Simulation summary

[r²SCAN+U] orthorhombic Ba7CuFe8As16O44 in Amm2: largest atom-resolved magnetic moment = 3.72 μ_B, magnetization = 0.00 T, FM stabilisation energy against the most favourable competing order = -167 meV per magnetic atom
[r2SCAN] monoclinic HfMoO4 in P2_1/c: largest atom-resolved magnetic moment = 0.98 μ_B, magnetization = 0.00 T, FM stabilisation energy against the most favourable competing order = -86 meV per magnetic atom
[r²SCAN+U+rVV10] triclinic CuO in P-1: largest atom-resolved magnetic moment = 0.65 μ_B, magnetization = 0.06 T, FM stabilisation energy against the most favourable competing order = -51 meV per magnetic atom [measured: CuO (C2/c): ordered moment = 0.65 μB (for Cu)]
[r²SCAN+rVV10] monoclinic HgZn38PtTe40 in Pm (remark: the magnetic order is undecided): largest atom-resolved magnetic moment = 0.50 μ_B, magnetization = 0.00 T, absolute DOS spin polarization at E_F = 0.00 %, FM stabilisation energy against the most favourable competing order = -3.2 meV per magnetic atom
[r²SCAN+U] Mn3Al2Ge3O12 garnet (remark: the magnetic order is undecided): largest atom-resolved magnetic moment = 4.38 μ_B, magnetization = 0.00 T, FM stabilisation energy against the most favourable competing order = -3 meV per magnetic atom
[r2SCAN] orthorhombic SrNi4B in Imma (remark: the magnetic order is undecided): largest atom-resolved magnetic moment = 0.52 μ_B, magnetization = 0.06 T, absolute DOS spin polarization at E_F = 41 %, FM stabilisation energy against the most favourable competing order = 2 meV per magnetic atom
[r2SCAN] orthorhombic CoPt3 in Cmmm: largest atom-resolved magnetic moment = 2.20 μ_B, magnetization = 0.54 T, absolute DOS spin polarization at E_F = 20 %, FM stabilisation energy against the most favourable competing order = 5 meV per magnetic atom [measured: CoPt3 (Cu3Au type, Pm-3m): ordered moment = 1.64 μB (for Co, atomically ordered); CoPt3 (Pm-3m): saturation magnetisation = 0.377 T]
[r²SCAN+D4] triclinic LiB28N28 in P-1 (remark: the magnetic order is undecided): largest atom-resolved magnetic moment = 0.08 μ_B, magnetization = 0.02 T
[r2SCAN] Fe5ZnB2 in I4/mcm: largest atom-resolved magnetic moment = 2.49 μ_B, magnetization = 1.68 T, absolute DOS spin polarization at E_F = 5 %, FM stabilisation energy against the most favourable competing order = 107 meV per magnetic atom
[r2SCAN] CuPdO2 in Pmmm: largest atom-resolved magnetic moment = 0.56 μ_B, magnetization = 0.00 T, absolute DOS spin polarization at E_F = 0.00 %, FM stabilisation energy against the most favourable competing order = -30 meV per magnetic atom
[HSE06] cubic Cu3WO6 in Pa-3: largest atom-resolved magnetic moment = 0.74 μ_B, magnetization = 0.00 T, FM stabilisation energy against the most favourable competing order = -5 meV per magnetic atom
[PBEsol] CoNi2OsRhIr2Pt3 in P4mm (remark: the magnetic order is undecided): largest atom-resolved magnetic moment = 1.89 μ_B, magnetization = 0.26 T, absolute DOS spin polarization at E_F = 22 %, FM stabilisation energy against the most favourable competing order = 2 meV per magnetic atom
[r²SCAN+U+rVV10] orthorhombic CuCrO4 in Cmcm: largest atom-resolved magnetic moment = 0.72 μ_B, magnetization = 0.00 T, FM stabilisation energy against the most favourable competing order = -3 meV per magnetic atom
[r²SCAN+U] orthorhombic FeOF in Pmc2_1: largest atom-resolved magnetic moment = 3.91 μ_B, magnetization = 0.00 T, FM stabilisation energy against the most favourable competing order = -187 meV per magnetic atom [measured: FeOF (tetragonal, P42/mnm): ordered moment = 4.8 μB (for Fe, neutron diffraction)]
[r²SCAN+U] monoclinic Li4Co5Ge3O16 in P2: largest atom-resolved magnetic moment = 1.04 μ_B, magnetization = 0.00 T, FM stabilisation energy against the most favourable competing order = -2 meV per magnetic atom
[r²SCAN+rVV10] monoclinic MnHf3Se7 in C2/m: largest atom-resolved magnetic moment = 4.30 μ_B, magnetization = 0.00 T, FM stabilisation energy against the most favourable competing order = -126 meV per magnetic atom
[HSE06+D3] TiCl2 in P63/mmc: largest atom-resolved magnetic moment = 1.20 μ_B, magnetization = 0.00 T
[r²SCAN+rVV10] triclinic LiCr4Tc(CO)20(C2HNF2)3(CN)F2 in P1 (remark: the magnetic order is undecided): largest atom-resolved magnetic moment = 3.01 μ_B, magnetization = 0.06 T, FM stabilisation energy against the most favourable competing order = 0.0 meV per magnetic atom
[r²SCAN+U] triclinic La12CuNi5O24 in P-1 (remark: the magnetic order is undecided): largest atom-resolved magnetic moment = 1.61 μ_B, magnetization = 0.02 T, FM stabilisation energy against the most favourable competing order = -75 meV per magnetic atom
[HSE06] orthorhombic PbCu2O3 in Pmmn: largest atom-resolved magnetic moment = 0.69 μ_B, magnetization = 0.00 T
[r²SCAN+rVV10] triclinic SnTaS3 in P-1 (remark: the magnetic order is undecided): largest atom-resolved magnetic moment = 0.09 μ_B, magnetization = 0.01 T, absolute DOS spin polarization at E_F = 3 %, FM stabilisation energy against the most favourable competing order = 1 meV per magnetic atom
[r2SCAN] Y11ThTa3TcO28 in P1: largest atom-resolved magnetic moment = 1.72 μ_B, magnetization = 0.00 T, FM stabilisation energy against the most favourable competing order = -2 meV per magnetic atom
[r²SCAN+U] monoclinic CsCu3Co4Mn2O12 in C2/m (remark: the magnetic order is undecided): largest atom-resolved magnetic moment = 2.66 μ_B, magnetization = 0.26 T, FM stabilisation energy against the most favourable competing order = 0.0 meV per magnetic atom
[r2SCAN] monoclinic MoFe17NiAs10 in P2 (remark: the magnetic order is undecided): largest atom-resolved magnetic moment = 2.95 μ_B, magnetization = 1.33 T, absolute DOS spin polarization at E_F = 24 %, FM stabilisation energy against the most favourable competing order = 0.0 meV per magnetic atom